DFT results

Nb4As3N in P63/mmc was studied in r2SCAN meta-GGA, where its ρ_calc equals 7.96 g/cm³, its E_hull (compound itself excluded from the hull) equals 86 meV/atom, its cohesive energy equals 5.73 eV/atom and its D(E_F) equals 0.30 per eV per atom. rhombohedral SnP in R3m was studied in r2SCAN meta-GGA, where its ρ_calc equals 4.48 g/cm³, its E_hull (compound itself excluded from the hull) equals 78 meV/atom and its cohesive energy equals 3.28 eV/atom. In the lab, SnP (GeP type, tetragonal, I4mm) shows a density of 5.68 g/cm³ (high-pressure phase quenched to ambient, powder X-ray diffraction). Within r2SCAN meta-GGA, orthorhombic K₂Co₄AsTe₃ in Amm2 is found to have a ρ_calc of 5.32 g/cm³, an E_hull (compound itself excluded from the hull) of 139 meV/atom, a cohesive energy of 3.37 eV/atom and a D(E_F) of 0.17 per eV per atom. Sc4As3S in Cmmm was studied in r2SCAN meta-GGA, where its ρ_calc equals 4.57 g/cm³, its E_hull (compound itself excluded from the hull) equals 3 meV/atom, its cohesive energy equals 5.21 eV/atom and its D(E_F) equals 0.23 per eV per atom.